Sc6P2Te3S (C2/m) by DFT-r2SCAN => electrons per atom (filled shells, Te 5p) 4.7, band centre from the Fermi level (filled shells, Te 5p) -3.89 eV, electrons per atom (filled shells, S 3p) 4.8, band centre from the Fermi level (filled shells, S 3p) -5.53 eV
Y2Pt4AuGe3 (#115) by DFT-r2SCAN => electrons per atom (filled shells, Ge 4s) 1.5, band centre from the Fermi level (filled shells, Ge 4s) -9.49 eV, electrons per atom (filled shells, Ge 4p) 3.0, band centre from the Fermi level (filled shells, Ge 4p) -4.24 eV
La5ZnPb3 (P63/mcm) by DFT-r2SCAN => electrons per atom (filled shells, La 5d) 2.1, band centre from the Fermi level (filled shells, La 5d) -1.41 eV, electrons per atom (filled shells, La 4f) 0.1, band centre from the Fermi level (filled shells, La 4f) -0.99 eV, electrons per atom (filled shells, Zn 3d) 9.9, band centre from the Fermi level (filled shells, Zn 3d) -7.40 eV
Sc2RuGeSi (#12) by DFT-r2SCAN => electrons per atom (filled shells, Sc 3d) 1.8, band centre from the Fermi level (filled shells, Sc 3d) -2.05 eV, electrons per atom (filled shells, Ru 4d) 7.5, band centre from the Fermi level (filled shells, Ru 4d) -2.68 eV, electrons per atom (filled shells, Ge 4s) 1.4, band centre from the Fermi level (filled shells, Ge 4s) -8.98 eV
TaRhGe (#62) by DFT-r2SCAN => electrons per atom (filled shells, Ge 4p) 3.0, band centre from the Fermi level (filled shells, Ge 4p) -4.33 eV
Na2UNpN4 (#10) by DFT-r2SCAN => electrons per atom (filled shells, U 6d) 1.9, band centre from the valence band top (filled shells, U 6d) -3.81 eV, electrons per atom (filled shells, U 5f) 2.6, band centre from the valence band top (filled shells, U 5f) -2.13 eV, electrons per atom (filled shells, Np 6d) 1.7, band centre from the valence band top (filled shells, Np 6d) -3.62 eV
zinc-blende ZnS by DFT-r2SCAN => electrons per atom (filled shells, Zn 3d) 10, band centre from the valence band top (filled shells, Zn 3d) -6.13 eV, electrons per atom (filled shells, S 3p) 5.2, band centre from the valence band top (filled shells, S 3p) -2.62 eV
SrSn4Te6 (P1) by r2SCAN+rVV10 => electrons per atom (filled shells, Sn 5s) 1.8, band centre from the valence band top (filled shells, Sn 5s) -6.60 eV, electrons per atom (filled shells, Sn 5p) 2.1, electrons per atom (filled shells, Te 5s) 1.8, band centre from the valence band top (filled shells, Te 5s) -11.16 eV, electrons per atom (filled shells, Te 5p) 4.4
Ba3In2Sb4 (#15) by r2SCAN+rVV10 => electrons per atom (filled shells, Ba 5p) 6.0, band centre from the valence band top (filled shells, Ba 5p) -13.92 eV, electrons per atom (filled shells, In 5s) 1.1, band centre from the valence band top (filled shells, In 5s) -6.10 eV, electrons per atom (filled shells, In 5p) 2.0, electrons per atom (filled shells, Sb 5s) 1.7
Li3Y2PuTe6 (#12) by r2SCAN+rVV10 => electrons per atom (filled shells, Te 5p) 4.7, band centre from the valence band top (filled shells, Te 5p) -2.12 eV
MnPd6Ga3 (#11) by DFT-r2SCAN => electrons per atom (filled shells, Ga 4p) 2.1, band centre from the Fermi level (filled shells, Ga 4p) -4.23 eV
C9H11NOS (#2) by r2SCAN+rVV10 => electrons per atom (filled shells, C 2p) 2.8, band centre from the valence band top (filled shells, C 2p) -4.33 eV, electrons per atom (filled shells, H 1s) 0.7, band centre from the valence band top (filled shells, H 1s) -4.53 eV, electrons per atom (filled shells, O 2p) 4.6, band centre from the valence band top (filled shells, O 2p) -3.28 eV
K2YUS4 (#10) by r2SCAN+rVV10 => electrons per atom (filled shells, S 3p) 4.8, band centre from the Fermi level (filled shells, S 3p) -4.11 eV
C12H12CuN2O6 (#9) by r2SCAN+rVV10 => electrons per atom (filled shells, N 2p) 3.6, band centre from the valence band top (filled shells, N 2p) -5.23 eV, electrons per atom (filled shells, H 1s) 0.6, band centre from the valence band top (filled shells, H 1s) -6.49 eV, electrons per atom (filled shells, Cu 3d) 9.3, band centre from the valence band top (filled shells, Cu 3d) -2.01 eV
Pd2Cu2As (C2/c) by DFT-r2SCAN => electrons per atom (filled shells, Pd 4d) 9.3, band centre from the Fermi level (filled shells, Pd 4d) -3.18 eV, electrons per atom (filled shells, Cu 3d) 9.7, band centre from the Fermi level (filled shells, Cu 3d) -2.90 eV, electrons per atom (filled shells, As 4s) 1.7, band centre from the Fermi level (filled shells, As 4s) -11.91 eV
Mg3Al (#44) by DFT-r2SCAN => electrons per atom (filled shells, Al 3p) 3.2, band centre from the Fermi level (filled shells, Al 3p) -2.94 eV
Sr2AcTaN4 (Pmn21) by DFT-r2SCAN => electrons per atom (filled shells, N 2p) 4.3, band centre from the valence band top (filled shells, N 2p) -1.62 eV
Ni2MnIn (#139) by DFT-r2SCAN => electrons per atom (filled shells, In 5p) 2.8, band centre from the Fermi level (filled shells, In 5p) -3.75 eV
Co3GeN (#63) by DFT-r2SCAN => electrons per atom (filled shells, Co 3d) 7.8, band centre from the Fermi level (filled shells, Co 3d) -2.16 eV, electrons per atom (filled shells, Ge 4s) 1.4, band centre from the Fermi level (filled shells, Ge 4s) -10.07 eV, electrons per atom (filled shells, Ge 4p) 3.0, band centre from the Fermi level (filled shells, Ge 4p) -4.73 eV
La3Mg2Ag3 (#193) by DFT-r2SCAN => electrons per atom (filled shells, La 5d) 2.5, band centre from the Fermi level (filled shells, La 5d) -1.43 eV, electrons per atom (filled shells, La 4f) 0.1, band centre from the Fermi level (filled shells, La 4f) -1.54 eV, electrons per atom (filled shells, Ag 4d) 9.7, band centre from the Fermi level (filled shells, Ag 4d) -5.22 eV
Pd6Zn2Bi (#12) by DFT-r2SCAN => electrons per atom (filled shells, Bi 6p) 3.2, band centre from the Fermi level (filled shells, Bi 6p) -3.98 eV
TaVMn2Ir2Al2 (#115) by DFT-r2SCAN => electrons per atom (filled shells, Ta 5d) 3.9, band centre from the Fermi level (filled shells, Ta 5d) -3.66 eV, electrons per atom (filled shells, V 3d) 3.8, band centre from the Fermi level (filled shells, V 3d) -2.68 eV, electrons per atom (filled shells, Mn 3d) 6.1, band centre from the Fermi level (filled shells, Mn 3d) -1.38 eV
EuZrSi3O9 (#188) by DFT-r2SCAN => electrons per atom (filled shells, Si 3p) 0.9, band centre from the valence band top (filled shells, Si 3p) -8.51 eV, electrons per atom (filled shells, O 2p) 5.1, band centre from the valence band top (filled shells, O 2p) -6.72 eV
NiSnAs (#14) by DFT-r2SCAN => electrons per atom (filled shells, As 4s) 1.7, band centre from the Fermi level (filled shells, As 4s) -11.19 eV, electrons per atom (filled shells, As 4p) 3.6, band centre from the Fermi level (filled shells, As 4p) -3.59 eV